First-principles data

vdW-DF2 predicts that AlAg2Ti in Fm-3m has a density of electronic states g(E) within roughly 0.4 eV on either side of the Fermi level of 0.838 states/eV per atom.
HSE06 gives HfMo2Ti2S5Se5 in Cm a density of electronic states g(E) within roughly 0.4 eV on either side of the Fermi level of 0.187 states/eV per atom, a degree of spin polarisation around EF of 47.40 % and a highest spin moment of any atom of 1.459 μ_B.
r2SCAN predicts that the neutral Zr vacancy (V_{Zr}) in Nb4Ta3Zr in P4/mmm (32 atoms/cell) has a density of electronic states g(E) within roughly 0.4 eV on either side of the Fermi level of 1.209 states/eV per atom.
PBEsol gives W3TaN4 in P-6m2 a density of electronic states g(E) within roughly 0.4 eV on either side of the Fermi level of 0.423 states/eV per atom.
PBEsol predicts that a neutral Ge-on-Si antisite defect (Ge_{Si}) (7-fold site) in Co4Ru3Ge2Si2 in P3m1 (33 atoms/cell) has a density of electronic states g(E) within roughly 0.4 eV on either side of the Fermi level of 1.000 states/eV per atom, a degree of spin polarisation around EF of -11.33 %, a net spin magnetisation per cell of 3.939 μ_B and a highest spin moment of any atom of 1.247 μ_B.
PBEsol predicts that YSc4Hf in Amm2 has a density of electronic states g(E) within roughly 0.4 eV on either side of the Fermi level of 1.497 states/eV per atom.
HSE12 gives Hf3P in I-4 a density of electronic states g(E) within roughly 0.4 eV on either side of the Fermi level of 0.369 states/eV per atom.
PBEsol predicts that ordered Y2CoIn1.5Ga0.5 in Cm has a density of electronic states g(E) within roughly 0.4 eV on either side of the Fermi level of 0.729 states/eV per atom.
r2SCAN predicts that Pd2Pt3Co5 in P4/mmm has a density of electronic states g(E) within roughly 0.4 eV on either side of the Fermi level of 0.852 states/eV per atom, a degree of spin polarisation around EF of -66.69 % and a highest spin moment of any atom of 2.174 μ_B.
r2SCAN gives Ga substituting for Pt (Ga_{Pt}) in A15 PtMo3 (1-in-8 replacement) a density of electronic states g(E) within roughly 0.4 eV on either side of the Fermi level of 0.910 states/eV per atom.
LDA gives RuTiSr2O6 in Fm-3m (remark: doubtful) a density of electronic states g(E) within roughly 0.4 eV on either side of the Fermi level of 0.497 states/eV per atom.
HSE06 predicts that ordered CaNi2P0.5As1.5 in P-4m2 has a density of electronic states g(E) within roughly 0.4 eV on either side of the Fermi level of 0.422 states/eV per atom.
HSE06 gives the neutral La vacancy (V_{La}) (12-fold site) in AuPd2La5 in I4/mcm (32 atoms/cell) a density of electronic states g(E) within roughly 0.4 eV on either side of the Fermi level of 0.903 states/eV per atom.
HSE06 predicts that the neutral Ta vacancy (V_{Ta}) in Rh9MoTa2 in P4/mmm (48 atoms/cell) has a density of electronic states g(E) within roughly 0.4 eV on either side of the Fermi level of 0.438 states/eV per atom.
r2SCAN predicts that Mo2NbC3 in P-62c has a density of electronic states g(E) within roughly 0.4 eV on either side of the Fermi level of 0.443 states/eV per atom, a modulus of rigidity (Hill average) of 196.4 GPa, a polycrystalline Young's modulus (Hill) of 492.2 GPa, an energy of mixing ΔE_mix (reference states: MoC and NbC, both in space group P-6m2) of 6.242 meV/atom, a Poisson's ratio (Voigt–Reuss–Hill average) of 0.253 and a longitudinal wave speed cL in a polycrystal of 8.474 km s⁻¹.
HSE06 gives CuPt2 in Pnma a density of electronic states g(E) within roughly 0.4 eV on either side of the Fermi level of 0.563 states/eV per atom.
v2-sregTM gives Lu substituting for Sr in SrCeI4 in C2/c (1 in 4) a density of electronic states g(E) within roughly 0.4 eV on either side of the Fermi level of 0.673 states/eV per atom, a degree of spin polarisation around EF of 62.24 %, a net spin magnetisation per cell of 5.843 μ_B and a highest spin moment of any atom of 1.299 μ_B.
r2SCAN predicts that ordered FeCo2In0.75Ga0.25 in Pm-3m has a density of electronic states g(E) within roughly 0.4 eV on either side of the Fermi level of 0.619 states/eV per atom, a degree of spin polarisation around EF of -40.17 %, a highest spin moment of any atom of 3.079 μ_B and an energy of mixing ΔE_mix (reference states: FeCo2Ga and FeCo2In, both in space group Fm-3m) of 7.112 meV/atom.
PBEsol gives Mo substituting for Zr in LaZrN2 in R-3m (1 in 7) a density of electronic states g(E) within roughly 0.4 eV on either side of the Fermi level of 0.292 states/eV per atom.
r2SCAN gives Sb substituting for Cr in BaCrS3 in P63/mmc (1 in 6) a density of electronic states g(E) within roughly 0.4 eV on either side of the Fermi level of 0.448 states/eV per atom, a degree of spin polarisation around EF of 65.02 %, a net spin magnetisation per cell of 11.16 μ_B and a highest spin moment of any atom of 2.477 μ_B.
r2SCAN predicts that ordered Ta0.5Nb0.5Pd2 in Cmmm has a density of electronic states g(E) within roughly 0.4 eV on either side of the Fermi level of 0.536 states/eV per atom, a modulus of rigidity (Hill average) of 57.05 GPa, a polycrystalline Young's modulus (Hill) of 157.3 GPa, an energy of mixing ΔE_mix (reference states: TaPd2 and NbPd2, both in space group I4/mmm) of -0.094 meV/atom, a Poisson's ratio (Voigt–Reuss–Hill average) of 0.379 and a longitudinal wave speed cL in a polycrystal of 4.894 km s⁻¹.
PBEsol predicts that a neutral H interstitial in WCo3Ni4 in I4/mmm (32-atom cell) has a density of electronic states g(E) within roughly 0.4 eV on either side of the Fermi level of 1.087 states/eV per atom, a degree of spin polarisation around EF of -34.10 %, a net spin magnetisation per cell of 17.24 μ_B and a highest spin moment of any atom of 1.725 μ_B.
rVV10 predicts that ZrTa2MoS8 in Pmm2 has a density of electronic states g(E) within roughly 0.4 eV on either side of the Fermi level of 0.484 states/eV per atom, a degree of spin polarisation around EF of 11.23 % and a highest spin moment of any atom of 0.302 μ_B.
HSE06+D3(BJ) predicts that Bi substituting for Hf (Bi_{Hf}) in TaHfSe2Te2 in P2/m (1-in-4 replacement) has a density of electronic states g(E) within roughly 0.4 eV on either side of the Fermi level of 0.313 states/eV per atom.
vdW-DF2 gives a neutral Ni-on-Pt antisite defect (Ni_{Pt}) in NiPtV6 in Pm-3 (32 atoms/cell) a density of electronic states g(E) within roughly 0.4 eV on either side of the Fermi level of 1.338 states/eV per atom.
r²SCAN+SOC gives the neutral Al vacancy (Vac_{Al}) in SnAlV6 in Pm-3 (32 atoms/cell) a density of electronic states g(E) within roughly 0.4 eV on either side of the Fermi level of 1.202 states/eV per atom.
r2SCAN gives a neutral Mg-on-Al antisite defect (Mg_{Al}) in AlTaMg2B8 in P6/mmm (48 atoms/cell) a density of electronic states g(E) within roughly 0.4 eV on either side of the Fermi level of 0.159 states/eV per atom.
r²SCAN+rVV10 gives AgPdMgSr in R3m a density of electronic states g(E) within roughly 0.4 eV on either side of the Fermi level of 0.360 states/eV per atom.
r2SCAN predicts that F substituting for N (F_{N}) (4-fold site) in Hf2SrN3 in C2/m (1-in-15 replacement) has a density of electronic states g(E) within roughly 0.4 eV on either side of the Fermi level of 0.249 states/eV per atom.
PBEsol gives Au substituting for Pd (Au_{Pd}) (next to 3 Ge and 9 Pd) in Pd25Ge9 in P-3 (1-in-25 replacement) a density of electronic states g(E) within roughly 0.4 eV on either side of the Fermi level of 0.426 states/eV per atom.
HISS predicts that Al3NiTi2 in P63/mmc has a density of electronic states g(E) within roughly 0.4 eV on either side of the Fermi level of 0.248 states/eV per atom, a degree of spin polarisation around EF of 1.98 % and a highest spin moment of any atom of 1.255 μ_B.
PBEsol predicts that neutral interstitial O (O_{i}) in Fe3MnB4 in Pmm2 (32 atoms/cell) has a density of electronic states g(E) within roughly 0.4 eV on either side of the Fermi level of 0.720 states/eV per atom, a degree of spin polarisation around EF of -27.71 %, a net spin magnetisation per cell of 17.07 μ_B and a highest spin moment of any atom of 1.662 μ_B.